Simulation summary

compound & symmetry & system & functional & remark & result \\
\hline
C on Ga's site with added H near the interface of Si3N4 on the polar faces of GaN & - & 5.7 Å deep in GaN, interface 1, Ga-face (0001) GaN/Si$_{3}$N$_{4}$ & HSE06 & one site in one model; the passivant doesn't stay bonded at the defect & total spin magnetization in charge state +1 1 μ_B; largest local magnetic moment by Hirshfeld analysis, on C, charge state +1 0.45 μ_B \\
CuAu-I ordered In$_{0.5}$Ga$_{0.5}$As & P$\bar{4}$m2 & silver atom occupying a gallium lattice site (Ag$_\text{Ga}$), total magnetic moment 0 μB for q = 0 and 1 μB for q = -1 & DD-r2SCAN & the spin is unsure; such values missed their lab check & Franck–Condon shift d$_{FC}$ in charge state 0, from the geometry of charge state -1 0.04 eV; HR factor, q = 0, starting at the q = -1 geometry 2.8; effective phonon energy ħΩ in charge state 0, along the 0/-1 configuration coordinate 11 meV; Franck–Condon shift d$_{FC}$ in charge state -1, from the geometry of charge state 0 0.05 eV; HR factor, q = -1, starting at the q = 0 geometry 3.0; effective phonon energy ħΩ in charge state -1, along the 0/-1 configuration coordinate 12 meV \\
GaN (P63mc) with F on 1.39% of the N sites (6.1×10²⁰ cm⁻³) & - & periodic array of neutral dopants, at the undoped r2SCAN lattice, site symmetry m, no spin-orbit coupling & r²SCAN & not checked against measurements; another form is close in energy, and other methods may prefer it & ratio of doped to pristine conduction band velocity where E$_{F}$ would lie with one electron per dopant, corrected for the array's zone folding 0.91; spectral weight of the unfolded conduction band at the hypothetical E$_{F}$ for n = N$_{dopant}$ 88 %; F contribution to the conduction band at the energy reached by filling it with one electron per dopant 0.5 %; fraction of the conduction band on the replaced host atom prior to doping, at the filling level for one electron per dopant 0.9 % \\
SnSSe (Se-Sn-S from the bottom) on HfSe$_{2}$ bilayer midway between AbC AbC and AbC BcA stacking & - & stacking listed bottom to top, anions in uppercase, layers strained to a common in-plane lattice constant & HSE06-D3(BJ) on r2SCAN+rVV10 geometries & not checked against measurements; sensitive to the layer spacing, which this method didn't relax & total energy referenced to the AbC AbC stacking order 33.59 meV per unit cell \\
diamond-cubic Ge & Fd-3m & Pt on Ge's site, at the measured lattice, charge +1, spin 1/2, about C3v symmetry, nucleus: Ge with 4 Ge at 2.45 Å, 8.05 Å from the atom with the most spin, mean of 3 alike & r2SCAN on HSE06 geometries & sensitive to the k-mesh; rough, as it's sensitive to the k-mesh; the isotropic part lacks core polarization & isotropic hyperfine coupling A$_{iso}$ of the ⁷³Ge nucleus -7.72 MHz; anisotropic ⁷³Ge hyperfine coupling constant b (A∥ = a + 2b) -0.32 MHz \\
hydroxylated monoclinic HfO2(001), with 7.6 bridging OH per nm² & - & surface Hf atom (bonded to 6 O, and to Cl of the adsorbate; 1.1 Å below the adsorbate-free surface's top heavy atom) beside intact adsorbed MoO2Cl2, coverage 0.95 per nm² & r2SCAN on r2SCAN+rVV10 geometries & - & Bader charge on Hf in the ground state 2.62 e; Q$_{Bader}$ of Hf (final state, incl. core-hole charge) 2.77 e \\
amorphous In-Ga oxide (In:Ga = 3:1) & - & O atom (bonded to 2 In and 2 Ga; 3.94 Å from the defect) at interstitial H (charge -1; as H on metal; nearest metals Ga at 1.7 Å, In at 2.3 Å, Ga at 2.9 Å, Ga at 3.2 Å and In at 3.3 Å) & r²SCAN & not checked against measurements; a learned potential made the glass; usually not the lowest form at this charge; without the cell's charged background, about 0.2 eV higher per unit of positive charge; with the core hole its sign may differ & initial-state O 1s core-level shift (CLS) from the mean O binding energy in the defect-free film 0.69 eV; O 1s binding energy shift in the initial-state approximation, relative to the same atom without the defect -0.11 eV \\
gaseous PbCl & - & name: lead monochloride & binary-encounter-Bethe (BEB) theory on Hartree-Fock orbitals with an ωB97M-V threshold & this method missed its lab check; too low, as an outer core shell is left out & maximum total electron-impact ionization cross section 7.98 Å² \\
theta-Al2O3 & C2/m & interstitial Au, in the lowest form on its migration path & HSE06 & a rival form or path lies close; not checked against measurements & lowest eigenvalue of the elastic dipole tensor in charge state +1, with the Fermi level at the VBM (positive for lattice expansion) 17.9 eV; elastic dipole P$_{mid}$ (intermediate eigenvalue, positive for outward expansion of the crystal), charge +1, E$_{F}$ = VBM 24.8 eV; maximum principal elastic dipole, charge +1, E$_{F}$ − E$_{VBM}$ = 0 (positive for expansion) 32.1 eV \\
low-cristobalite SiO$_{2}$(101) (single-silanol coverage: 4.9 nm⁻²) & - & band of the Si-O stretch of OH bonded to Hf and Si (mixed with the torsion of OH bonded to Si; 2 modes per cell) at the reacting site after the step O-HfCl3* + H2O → O-HfCl2(OH)* + HCl (earlier: HfCl4 binds at O-H and loses Cl as HCl), simulation cell of 1.6 nm² & PBEsol & not checked against measurements; the product may have lower forms & infrared band strength per cell for out-of-plane polarisation 38 km/mol \\
pseudomorphic Si$_{0.5}$Ge$_{0.5}$ layer on the Si(001) substrate & - & Ge atom (bonded to 2 Si at 2.41 to 2.42 Å and 2 Ge at 2.58 to 2.81 Å; 2.0 Å from the defect's centre; 2.1 Å into the Si0.5Ge0.5 from the interface) at a Ge vacancy (charge -1; spin moment 1 μB; 0.7 Å into the Si0.5Ge0.5 from the interface) in a stack & HSE06 & one small model of the interface; includes a wider rearrangement of the stack; atoms move off their sites & ground-state intrinsic atomic orbital (IAO) charge on the germanium atom -0.02 e \\
amorphous Ga-Zn-O with Ga:Zn = 2:1 & - & O atom (of a hydroxyl; neighbours Ga at 1.92 Å (which has 4 O), Zn at 2.05 Å (3 O), Zn at 2.28 Å (5 O); H at 1.008 Å; 1.01 Å from the defect) at interstitial H (charge -1; as a hydroxyl; nearest metals Ga at 2.3 Å, Zn at 2.4 Å, Ga at 2.5 Å, Ga at 2.5 Å and Zn at 2.7 Å) & HSE06 ΔSCF on r2SCAN geometries & a learned potential made the glass; metals trap two of the electrons; includes a lasting rearrangement of the glass; without the cell's charged background, about 0.2 eV higher per unit of positive charge & O 1s BE shift vs. mean O BE of the defect-free film 0.85 eV \\